We ran DFT (r2SCAN) on ScPd2Ga (P63/mmc, hexagonal) (remark: metallic, and in good metals electrons carry most of the heat) and found that its electronic thermal conductivity by Wiedemann Franz at 300 K is 31 W/(m K), its bulk over shear modulus is 3.72, its longitudinal sound speed is 4.76 km/s, its transverse sound speed is 2.12 km/s, its mean sound speed is 2.39 km/s, its Debye temperature is 277 K and its minimum lattice thermal conductivity is 0.76 W/(m K).